First-principles data

The etch step (*Si)2(*SiH)SiH + Br2(g) → (*Si)2SiHBr + *SiHBr (Br2 breaking the Si-Si dimer bond) on Si(100)-(2×1) passivated with one H per dimer atom (two per dimer) (1.18 nm^2 surface supercell) was studied in r2SCAN+rVV10, where its Si-Br distance at the transition state (a bond that the reaction forms, shorter of two) equals 2.71 Å, its Si-Br distance at the transition state (a bond that the reaction forms, longer of two) equals 5.03 Å, its Br-Br distance at the transition state (a bond that the reaction breaks) equals 2.52 Å, its Si-Si distance at the transition state (a bond that the reaction breaks) equals 2.78 Å and its lower bound on the transition state's imaginary frequency equals 104 cm-1.

Within rev-vdW-DF2, a bilayer of WSSe (S-W-Se from the bottom) on MoSSe (Se-Mo-S from the bottom) in AbA BaB stacking (registry given bottom first, anions in caps, strained to a shared lattice constant a) (remark: not checked against measurements) is found to have a valence band maximum relative to the vacuum above of -4.825 eV and a conduction band minimum relative to the vacuum above of -3.844 eV.

HfO2 (polar orthorhombic Pca2₁) doped with Y on 12.5% of the cation sublattice and charge-balanced by vacancies on 3.12% of O sites ((111) epitaxial film, +2% biaxial strain, alloy modeled by one Hf28Y4O62 SQS) was studied in r2SCAN+rVV10, where its density equals 9.545 g/cm³ and its effective polar phonon frequency equals 259 cm-1.

polar orthorhombic (Pca21) HfO2 ((101) film at 0% biaxial strain, lowest unconstrained path found for polarization reversal in 32 formula units) was studied in LDA (remark: not checked against measurements), where its switching barrier equals 59.8 meV per formula unit.

Within r2SCAN+rVV10//rev-vdW-DF2, CHNC_ads on ruthenium (10-11) (remark: the same calculation in rev-vdW-DF2 missed its lab check) is found to have a formation energy (against CH4(g), NH3(g) and H2(g)) of 2.85 eV.

Within PBEsol on HSE06 geometries, a F(O) center in zircon-type HfSiO4 (charge 0, spin 1/2, about Cs symmetry, nucleus: Hf with 8 O at 2.11 to 2.26 Å, 4.82 Å from the atom with the most spin) (remark: this charge is never the stable one) is found to have a net spin on the atom (in its Voronoi cell) of 0.015 electrons.

Within optB88-vdW//PBE0-D3(BJ), the gas-phase reaction CH3NH2 → CH2NH2 + H (remark: not checked against measurements) is found to have a reaction enthalpy at 298 K of 374.4 kJ/mol.

Bis(cyclopentadienyl)dimethylhafnium adsorbed on a full inhibitor layer of trimethoxy(propyl)silane (bound by Si(nPr)(OMe)3 → SiC5H13O2* + CH2O* + ½ H2; 2.0 per nm²), less one molecule per cell, on bare W(110) (1.48 nm² cell, gas at 10 Pa) was studied in transition-state theory on rev-vdW-DF2//r2SCAN+rVV10 (remark: not checked against measurements; the reference layer relaxed to a lower form; with estimated vibrations), where its log10 of the equilibrium fractional coverage by the intact molecule, ignoring reactions (250 °C) equals -0.3.

Within r2SCAN with semicore states, a Zn atom (bonded to 3 O at 1.83 to 2.06 Å) in InGaZnO4 in a low-density amorphous state at 4.75 g/cm³ (melt-quench model no. 6, without defects) (remark: such values missed their lab check; a learned potential made the glass; the sign means little, as η is near 1) is found to have a quadrupole coupling C_Q of ⁶⁷Zn of -45.0 MHz.

Ca2SnGe2 (space group P4/mbm, tetragonal) (r2SCAN-relaxed structure) was studied in PBEsol + Boltzmann transport with a constant mean free path (remark: not checked against measurements), where its transverse orbital magnetoresistance Δρ/ρ (averaged over three axes, with field times mean free path at 100 T nm) equals 1.8 %, its transverse orbital magnetoresistance Δρ/ρ (averaged over three axes, with field times mean free path at 1000 T nm) equals 41 %, its longitudinal orbital magnetoresistance Δρ/ρ (averaged over three axes, with field times mean free path at 100 T nm) equals 0.60 % and its longitudinal orbital magnetoresistance Δρ/ρ (averaged over three axes, with field times mean free path at 1000 T nm) equals 14 %.

Within r2SCAN+rVV10//rev-vdW-DF2, the reaction SiH3N(CH3)2* → SiH2N(CH3)2* + H* on Si-terminated ZrSi2(021) (axes c < a < b) (remark: the same calculation in rev-vdW-DF2 missed its lab check; DFT didn't follow the whole path) is found to have an activation barrier from the adsorbed reactant of 0.30 eV and an energy of the transition state relative to the gas-phase reactant of -0.92 eV.

the gas-phase electron-impact dissociative ionization SrS + e⁻ → Sr⁺ + S + 2e⁻ was studied in r2SCAN-D4//ωB97X-D3(BJ) (remark: not checked against measurements), where its thermochemical threshold energy at 0 K equals 9.44 eV.